| compound | space group | system | method | remark | κL at 200 K [W/(m K)] | κL at 400 K [W/(m K)] | κL at 600 K [W/(m K)] |
|---|---|---|---|---|---|---|---|
| wurtzite ZnO | P63mc | Zr on Zn's site, charge +2, no free-carrier scattering, 1e20 defects/cm³, averaged over directions | PBEsol (partly with r²SCAN force constants) + T-matrix and Boltzmann transport | the same calculation in r2SCAN missed its lab check on dopants that give free carriers; the defect's scattering is probably a little low; the change in the bonds probably reaches beyond the atoms calculated | 42.7 | 22.3 | 14.6 |
| 3C-SiC | F-43m | interstitial Al, charge +3, no free-carrier scattering, 1e20 defects/cm³ | r²SCAN + T-matrix and Boltzmann transport | this method missed its lab check on dopants that give free carriers; the defect's scattering is probably a little low; may not be converged in the phonon mesh | 465 | 212 | 143 |